vacuum-separated HfO₂ (011) slab containing 8 cation layers and constructed from the monoclinic structure (space group P21/c), with 1 adsorbed HF per face in a 37 Å² surface unit cell by r2SCAN+rVV10 (remark: not checked against measurements; sensitive to the arrangement of H) => magnitude of the difference between its faces' vacuum levels 0.00 eV, change in ionisation energy from the bare film (from the bulk band edge, mean of both faces) 1.26 eV
Rh(CH₃)F₅* + H* → RhF₅* + CH₄* step on the (111) surface of Rh by optB88-vdW//rev-vdW-DF2 (remark: this method puts whole depositions too far uphill) => reaction energy (each species adsorbed separately) -0.56 eV
calcium-doped Hf₀.₅Zr₀.₅O₂, monoclinic P21/c polymorph, 6.25% cation-site substitution, 3.12% of O sites vacant as compensation, fully relaxed, single Hf₁₅Zr₁₅Ca₂O₆₂ SQS by LDA => mean static permittivity (at fixed strain) 17.9, lowest principal static permittivity (at fixed strain) 14.9, middle principal static permittivity (at fixed strain) 18.8, highest principal static permittivity (at fixed strain) 19.9
α-cristobalite SiO2(101) with 4.9 single silanols per nm², reaction O-Sn(NMe2)3* + NH3 → O-Sn(NH2)(NMe2)2* + HNMe2 (co-reactant's ligand exchange; following O-H* + Sn(NMe2)4 → O-Sn(NMe2)3* + HNMe2; the grafted Sn is bonded to one O of the surface), 1.63 nm² cell by ωB97M-V//r2SCAN+rVV10 with a CCSD(T) cluster correction (remark: not checked against measurements) => adsorption energy before reaction (negative if bound) -0.68 eV, reaction energy (from the separated reactants to the separated products) 0.05 eV, reaction energy (from the separated reactants to the adsorbed products, before desorption) -0.82 eV, desorption energy of the gaseous product 0.87 eV
clean α-Al₂O₃(0001) surface, P atom (bonded to 3 O of the surface) of reacted PCl3 (split into P (on O) and 3 × Cl (on Al)), adsorption density 0.73 nm⁻² by r2SCAN on r2SCAN+rVV10 geometries (remark: other products may be lower) => Bader charge of P (ground state) 2.22 e, Bader charge of P (with the core hole, counting its charge) 2.04 e, adsorbate's gain of Bader electrons with the core hole (which overstates the charge transfer) 0.96
InGaZnO₄ in a low-density amorphous state at 4.75 g/cm³, Ga atom (bonded to 4 O; 2.41 Å from the defect) at interstitial H (charge -1; as a hydroxyl; nearest metals Ga at 2.4 Å, Zn at 2.5 Å, In at 2.5 Å, Zn at 3.0 Å and In at 3.0 Å) by HSE06 on r2SCAN geometries (remark: such values missed their lab check; a learned potential made the glass; it may ionize in a larger cell; metals trap two of the electrons, and in HSE06 such forms are almost never as stable as charge +1; the sign means little, as η is near 1) => quadrupole coupling C_Q of ⁷¹Ga -25.2 MHz
non-crystalline Si₃N₄ with 4.3 surface NH₂ and 4.3 surface NH per square nanometer, reaction N-H* + HfCl4 → N-HfCl3* + HCl at a full inhibitor layer of pivalic acid (bound by tBuCOOH + NH2* → C5H9O2* + NH3; 3.4 per nm²), in-plane cell area 1.16 nm², pressure of the gas 10 Pa by transition-state theory on rev-vdW-DF2//r2SCAN+rVV10 (remark: not checked against measurements; from a constrained structure, not a true saddle; its edge-sharing tetrahedra may be unusually reactive; one patch of a glass that a learned potential made; the final products' energy is unknown; the slab has a lower form; with estimated vibrations) => log10 of the net rate per site in s⁻¹, ignoring competing reactions (150 °C) -43.1, log10 of the net rate per site in s⁻¹, ignoring competing reactions (250 °C) -35.2, log10 of the net rate per site in s⁻¹, ignoring competing reactions (350 °C) -29.8
otherwise H-terminated Si(110), reaction Cl* + H* → HCl(g) (recombinative desorption) at two bonded surface atoms (Si-Cl and Si-H), surface cell area 1.25 nm² by transition-state theory on HSE06-D3(BJ)//r2SCAN+rVV10 with a CCSD(T) cluster correction (remark: r2SCAN+rVV10 missed its lab check on barriers; the products lie above the transition state) => log10 of the rate constant of crossing the barrier in s⁻¹ (400 °C) -7.6, log10 of the rate constant of crossing the barrier in s⁻¹ (600 °C) -2.7, log10 of the rate constant of crossing the barrier in s⁻¹ (800 °C) 0.4, log10 of the rate constant of crossing the barrier in s⁻¹ (1000 °C) 2.5
the gas-phase dissociative ionization e⁻ + InCpMe → InCp⁺ + CH3 + 2 e⁻ by B2GP-PLYP-D3(BJ)//ωB97X-D3(BJ) (remark: not checked against measurements) => thermochemical threshold energy at 0 K 7.88 eV
germanium (Fd-3m), intrinsic stacking fault (ISF) on (111), p-type, carrier concentration 10×10²⁰ cm⁻³ by LDA on r2SCAN geometries (remark: not checked against measurements) => fault energy 67.6 mJ/m²
aqueous cleavage of the Ge-O bond of GeH3-OH by H2O2 (keeping its O-O bond), 3 additional explicit water molecules, 1 M etchant, associative mechanism by r2SCAN-D4/SMD//B3LYP-D4 (remark: this method missed its lab check; the change with temperature is unreliable) => log10 of the Eyring rate per bond in s⁻¹ (80 °C, 1 mol/L of etchant) 1.3
bond scission in adsorbed CH₂ yielding CH* + H* on the Si/Ti-terminated (131) plane of the C54 polymorph of TiSi₂ (Miller indices for a < b < c) by rev-vdW-DF2 (remark: this method missed its lab check) => activation barrier from the adsorbed reactant 0.80 eV
reaction MoCp2* → Mo(cyclo[CCHCHCHCH])(Cp)* + H* on Si-terminated tetragonal MoSi2(112) by RPBE//rev-vdW-DF2 (remark: the barrier may be too low, as DFT didn't follow the whole path) => activation barrier from the adsorbed reactant 1.48 eV
free-standing 1T-ZrSe₂ monolayer with Hf at the Zr site by r2SCAN+rVV10 (remark: the carrier is lower when delocalised; such values missed their lab check) => transition level above valence band (+2/0) -0.73 eV, transition level below conduction band (+2/0) 1.57 eV, transition level relative to the vacuum level (+2/0) -6.72 eV
amorphous InGaZnO_x (In/Ga/Zn molar ratio 1/1/4), O atom (bonded to 2 Ga and 1 Zn; 2.52 Å from the defect) at an O vacancy holding one H (charge +1; as H on metal; the missing O was bonded to 1 In, 1 Ga and 2 Zn; nearest metals Ga at 1.9 Å, Zn at 2.0 Å, In at 2.5 Å, Zn at 2.6 Å and Zn at 3.3 Å) by HSE06 on r2SCAN geometries (remark: such values missed their lab check; a learned potential made the glass) => quadrupole coupling C_Q of ¹⁷O 4.53 MHz
Si on the Ru sublattice at the Σ9 (221)[1-10] symmetric tilt GB of CsCl-ordered RuAl, segregation site: most open Ru, boundary area per solute atom = 0.80 nm² by r2SCAN (remark: not checked against measurements; the solute relaxes over 1 Å off that site) => segregation energy from a substitutional site in bulk RuAl (negative if bound) -0.29 eV
decomposition of chemisorbed or physisorbed SiF₃I to surface-bound SiF₂I and F on Co/Si-terminated CoSi(100) by harmonic transition-state theory on rev-vdW-DF2 (remark: this method missed its lab check on barriers; the path may rise further; only an estimate, as no saddle converged) => log10 of the forward rate constant in s⁻¹ (200 °C) 4.9, log10 of the forward rate constant in s⁻¹ (300 °C) 6.2, log10 of the forward rate constant in s⁻¹ (400 °C) 7.1, log10 of the backward rate constant in s⁻¹ (300 °C, per site at unit coverages) -2.2, log10 of the reaction probability per collision from the gas (300 °C) -4.0
Si₃₀C₁₀O₅₅H₃₀ supercell representing OSG (SiCOH) with 1 terminal methyl per 3 Si, reaction Si-O + HCl → Si-Cl + H-O of one molecule with one Si-O bond, one bond chosen as representative, 1.63 Å long, coordination 3 O + 1 C at the attacked Si and 2 Si at the leaving O, angle at that O 144° by PBE0-D3(BJ) on r2SCAN+rVV10 geometries (remark: the same calculation in r2SCAN+rVV10 missed its lab check on reaction energies; the glass is a bond-switching model) => reaction energy (from the free gas and the empty glass, negative if favourable) 1.12 eV
the reaction CO2* → CO* + O* on Ru(0001) precovered with 11.8 O per nm², 1.02 nm² cell by harmonic transition-state theory on rev-vdW-DF2 (remark: this method missed its lab check on clean surfaces' barriers) => log10 of the forward rate constant in s⁻¹ (200 °C) -3.1, log10 of the forward rate constant in s⁻¹ (300 °C) -0.6, log10 of the forward rate constant in s⁻¹ (400 °C) 1.1, log10 of the backward rate constant in s⁻¹ (300 °C, per site at unit coverages) -0.1, log10 of the reaction probability per collision from the gas (300 °C, if the layer doesn't block it) -13.0
reaction Mo(C2H5)Cp2Cl* + H* → MoCp2Cl* + C2H6* on Mo(110) by RPBE//rev-vdW-DF2 (remark: this method puts whole depositions too far uphill) => reaction energy (each species adsorbed separately) -0.36 eV
amorphous InGaZnO_x (In/Ga/Zn molar ratio 4/2/3), O atom (bonded to 2 In and 2 Zn at 1.94 to 2.22 Å), quenched sample no. 3, free of defects by HSE06 on r2SCAN geometries (remark: such values missed their lab check; a learned potential made the glass) => quadrupole coupling C_Q of ¹⁷O -1.67 MHz
bare W(110) slab, reaction HfCp(NMe2)3 → C11H22HfN3* + H* (by C-H scission; HfCp(NMe2)3 = (cyclopentadienyl)tris(dimethylamido)hafnium) at a full inhibitor layer of trimethoxy(phenyl)silane (bound by SiPh(OMe)3 → SiC9H13O3* + ½ H2; 1.3 per nm²), less one molecule per cell,, in-plane cell area 1.48 nm², pressure of the gas 10 Pa by transition-state theory on r2SCAN+rVV10 (remark: not checked against measurements; an unconfirmed saddle; with estimated vibrations) => Arrhenius activation energy of the reaction from the adsorbed state (250 °C) 0.35 eV, log10 of the prefactor of the reaction from the adsorbed state in s⁻¹ (250 °C) 13.1, log10 of the rate constant of the reaction from the adsorbed state in s⁻¹ (250 °C) 9.7, log10 of the reaction probability per collision (250 °C) 0.0
second transition state in the aqueous cleavage of the Si-H bond of Si(OH)-H on an edge of a ten-atom cage cut from silicon and capped with H, as on a (100) face (a cluster model of silicon) by F⁻, 3 further explicit waters, etchant at 1 mol/L, associative path; at this point: Si-H breaks and 2 H transfers by B3LYP-D4/C-PCM => Si-H distance (bond to the leaving group) 2.056 Å, magnitude of the imaginary frequency 859 cm-1
gallium monoarsenide (F-43m), Ga-site C at the 90° As-core Shockley partial, Burgers vector 1/6⟨112⟩, line along ⟨110⟩, glide plane (111), core structure: glide set, with the double-period reconstruction, one defect per 16.0 Å of line by HSE06 on r2SCAN geometries (remark: not checked against measurements; includes the potential of a charged line, which depends on the cell) => transition level above the bulk valence band (+1/-1, at the core) 0.53 eV, transition level above the bulk valence band (-1/-3, at the core) 0.74 eV